r²SCAN + T-matrix and Boltzmann transport gives a P$_{\mathrm{Al}}$ center in α-Al$_{2}$O$_{3}$ (charge +2, no free-carrier scattering, averaged over directions) (remark: this method missed its lab check on dopants that give free carriers; the defect's scattering is probably a little low) a lattice thermal conductivity at 300 K (1e17 defects/cm³) of 39.5 W/(m K), a lattice thermal conductivity at 300 K (1e18 defects/cm³) of 39.5 W/(m K), a lattice thermal conductivity at 300 K (1e19 defects/cm³) of 39.0 W/(m K), a lattice thermal conductivity at 300 K (1e20 defects/cm³) of 35.2 W/(m K) and a lattice thermal conductivity at 300 K (1e21 defects/cm³) of 24.1 W/(m K).
PBEsol (partly with r²SCAN force constants) + T-matrix and Boltzmann transport predicts that Pt on C's site in 3C-SiC in F-43m (charge +2, no free-carrier scattering, 1e20 defects/cm³) (remark: the same calculation in r2SCAN missed its lab check on dopants that give free carriers; the defect's scattering is probably a little low; from a small supercell, whose images affect the defect strongly) has a lattice thermal conductivity at 300 K (free paths limited by boundaries to 20 nm) of 29.1 W/(m K), a lattice thermal conductivity at 300 K (free paths limited by boundaries to 100 nm) of 64.4 W/(m K) and a lattice thermal conductivity at 300 K (free paths limited by boundaries to 1000 nm) of 106 W/(m K).
r²SCAN + T-matrix and Boltzmann transport gives a C$_{\mathrm{Al}}$ center in AlN (charge -1, C relaxed off the site, no free-carrier scattering, 1e20 defects/cm³, averaged over directions) (remark: this method missed its lab check on dopants that give free carriers; the defect's scattering is probably a little low) a lattice thermal conductivity at 300 K (with only the defect's force-constant change) of 178 W/(m K).
PBEsol (partly with r²SCAN force constants) + T-matrix and Boltzmann transport predicts that a La$_{\mathrm{Zn}}$ center in ZnInGaO$_{4}$ in R3m (ordered model, charge +1, no free-carrier scattering, averaged over directions) (remark: the same calculation in r2SCAN missed its lab check on dopants that give free carriers; the defect's scattering is probably a little low; the real, disordered material conducts heat much less well) has a lattice thermal conductivity at 300 K (1e17 defects/cm³) of 23.2 W/(m K), a lattice thermal conductivity at 300 K (1e18 defects/cm³) of 22.8 W/(m K), a lattice thermal conductivity at 300 K (1e19 defects/cm³) of 20.4 W/(m K), a lattice thermal conductivity at 300 K (1e20 defects/cm³) of 14.0 W/(m K) and a lattice thermal conductivity at 300 K (1e21 defects/cm³) of 6.70 W/(m K).
PBEsol (partly with r²SCAN force constants) + Boltzmann transport (3- and 4-phonon and isotope scattering) predicts that zinc blende BP (remark: only informally compared with measurements) has a lattice thermal conductivity at 300 K (free paths limited by boundaries to 20 nm) of 33.4 W/(m K), a lattice thermal conductivity at 300 K (free paths limited by boundaries to 100 nm) of 104 W/(m K) and a lattice thermal conductivity at 300 K (free paths limited by boundaries to 1000 nm) of 280 W/(m K).
PBEsol (partly with r²SCAN force constants) + T-matrix and Boltzmann transport gives a Be$_{\mathrm{Al}}$ center in AlAs (charge -1, no free-carrier scattering, 1e20 defects/cm³) (remark: the same calculation in r2SCAN missed its lab check on dopants that give free carriers; the defect's scattering is probably a little low) a lattice thermal conductivity at 300 K (free paths limited by boundaries to 20 nm) of 7.34 W/(m K), a lattice thermal conductivity at 300 K (free paths limited by boundaries to 100 nm) of 17.7 W/(m K) and a lattice thermal conductivity at 300 K (free paths limited by boundaries to 1000 nm) of 37.6 W/(m K).
HSE06 (partly with r²SCAN force constants) + T-matrix and Boltzmann transport gives a F$_{\mathrm{i}}$ center in beta-Ga$_{2}$O$_{3}$ in C2/m (charge -1, no free-carrier scattering, 1e20 defects/cm³, averaged over directions) (remark: the same calculation in r2SCAN missed its lab check on dopants that give free carriers; the defect's scattering is probably a little low) a lattice thermal conductivity at 300 K (with only the defect's force-constant change, as if it had no mass) of 14.5 W/(m K).
PBEsol (partly with r²SCAN force constants) + T-matrix and Boltzmann transport gives a W$_{\mathrm{Ga}}$ center in GaAs (charge +1, 2 unpaired electrons, no free-carrier scattering, 1e20 defects/cm³) (remark: the same calculation in r2SCAN missed its lab check on dopants that give free carriers; leaves out scattering by the defect's spin or reorientation) a lattice thermal conductivity at 300 K (with only the defect's mass change) of 23.0 W/(m K).
r²SCAN + T-matrix and Boltzmann transport gives a Sn$_{\mathrm{B}}$ center in cubic BAs in F$\bar{4}$3m (charge +1, no free-carrier scattering) (remark: this method missed its lab check on dopants that give free carriers) a lattice thermal conductivity at 300 K (1e17 defects/cm³) of 1420 W/(m K), a lattice thermal conductivity at 300 K (1e18 defects/cm³) of 1190 W/(m K), a lattice thermal conductivity at 300 K (1e19 defects/cm³) of 533 W/(m K), a lattice thermal conductivity at 300 K (1e20 defects/cm³) of 139 W/(m K) and a lattice thermal conductivity at 300 K (1e21 defects/cm³) of 42.6 W/(m K).
PBEsol (partly with r²SCAN force constants) + T-matrix and Boltzmann transport gives a Si$_{\mathrm{N}}$ center in cubic BN (charge -1, no free-carrier scattering, 1e20 defects/cm³) (remark: the same calculation in r2SCAN missed its lab check on dopants that give free carriers; the defect's scattering is probably a little low) a lattice thermal conductivity at 300 K (free paths limited by boundaries to 20 nm) of 56.5 W/(m K), a lattice thermal conductivity at 300 K (free paths limited by boundaries to 100 nm) of 141 W/(m K) and a lattice thermal conductivity at 300 K (free paths limited by boundaries to 1000 nm) of 292 W/(m K).
r²SCAN + T-matrix and Boltzmann transport gives a Ga$_{\mathrm{Zn}}$ center in ZnO (charge +1, no free-carrier scattering, 1e20 defects/cm³) (remark: this method missed its lab check on dopants that give free carriers; the defect's scattering is probably a little low) a lattice thermal conductivity at 300 K (perpendicular to c) of 42.7 W/(m K) and a lattice thermal conductivity at 300 K (along c) of 47.0 W/(m K).
r²SCAN + T-matrix and Boltzmann transport gives a H$_{\mathrm{i}}$ center in AlSb (charge -1, no free-carrier scattering, 1e20 defects/cm³) (remark: this method missed its lab check on dopants that give free carriers; the defect's scattering is probably a little low) a lattice thermal conductivity at 300 K (free paths limited by boundaries to 20 nm) of 4.36 W/(m K), a lattice thermal conductivity at 300 K (free paths limited by boundaries to 100 nm) of 8.92 W/(m K) and a lattice thermal conductivity at 300 K (free paths limited by boundaries to 1000 nm) of 16.8 W/(m K).
HSE06 (partly with r²SCAN force constants) + T-matrix and Boltzmann transport gives an O$_{\mathrm{N}}$ center in beta-Si$_{3}$N$_{4}$ (2c (on the threefold axis) N site, charge +1, no free-carrier scattering, 1e20 defects/cm³, averaged over directions) (remark: the same calculation in r2SCAN missed its lab check on dopants that give free carriers; the defect's scattering is probably a little low; this method makes the pure crystal's conductivity far too high) a lattice thermal conductivity at 300 K (with only the defect's force-constant change) of 187 W/(m K).
PBEsol (partly with r²SCAN force constants) + T-matrix and Boltzmann transport predicts that F on C's site in C in Fd-3m (charge +2, 1 unpaired electron, no free-carrier scattering, 1e20 defects/cm³) (remark: the same calculation in r2SCAN missed its lab check on dopants that give free carriers; leaves out scattering by the defect's spin or reorientation; from a small supercell, whose images affect the defect strongly; rough, as a distortion around the defect is nearly unstable; rough, as it relaxed to another structure than r2SCAN's; that move may be an artifact of one k-point) has a lattice thermal conductivity at 300 K (with only the defect's mass change) of 1630 W/(m K) and a lattice thermal conductivity at 300 K (with only the defect's force-constant change) of 668 W/(m K).
r²SCAN + T-matrix and Boltzmann transport predicts that a Ni$_{\mathrm{Si}}$ center in zinc blende GeSi in F$\bar{4}$3m (ordered model, neutral, 1e20 defects/cm³) (remark: this method missed its lab check; rough, as its electronic state depends on the k-points; the real, disordered material conducts heat much less well) has a lattice thermal conductivity at 300 K (free paths limited by boundaries to 20 nm) of 6.85 W/(m K), a lattice thermal conductivity at 300 K (free paths limited by boundaries to 100 nm) of 12.2 W/(m K) and a lattice thermal conductivity at 300 K (free paths limited by boundaries to 1000 nm) of 16.4 W/(m K).
PBEsol (partly with r²SCAN force constants) + T-matrix and Boltzmann transport gives a Ti$_{\mathrm{Ga}}$ center in GaP (charge +1, no free-carrier scattering, 1e20 defects/cm³) (remark: the same calculation in r2SCAN missed its lab check on dopants that give free carriers; the defect's scattering is probably a little low; from a small supercell, whose images affect the defect strongly) a lattice thermal conductivity at 300 K (with only the defect's force-constant change) of 41.3 W/(m K).